tetragonal TaRh2Zn intermetallic in I4/mmm, No. 139 by r2SCAN -> cell volume per atom 14.5 Å³/atom
Ba2Sr2Y2Cu6O13 in Fmm2 by r2SCAN+U -> cell volume per atom 13.7 Å³/atom
rhombohedral calcium silver nitride (Ca2AgN) in R3m, No. 160 by r2SCAN -> cell volume per atom 20.5 Å³/atom
NbO2 in I41/a by r2SCAN -> cell volume per atom 11.7 Å³/atom
YbZr4S8 in R-3m by r2SCAN -> cell volume per atom 22.8 Å³/atom
orthorhombic lithium silver zinc fluoride (Li2AgZnF8) in Cmmm, No. 65 by r2SCAN -> cell volume per atom 11.1 Å³/atom
monoclinic strontium copper fluoride (Sr2CuF7) in C2/c, No. 15 by r2SCAN -> cell volume per atom 15.1 Å³/atom
monoclinic In2UBr4F2 in C2/m, No. 12 by r2SCAN+rVV10 -> cell volume per atom 28.3 Å³/atom
tetragonal Y2ZnGa8 intermetallic in P4/mmm, No. 123 by r2SCAN -> cell volume per atom 19.0 Å³/atom
tetragonal VFeZn intermetallic in I4mm, No. 107 by r2SCAN -> cell volume per atom 13.2 Å³/atom
trigonal WMo3Te4Se4 in P3m1, No. 156 by r2SCAN+rVV10 -> cell volume per atom 23.0 Å³/atom
Ti2CoIr2CuAl2 in P-4m2 by r2SCAN -> cell volume per atom 13.7 Å³/atom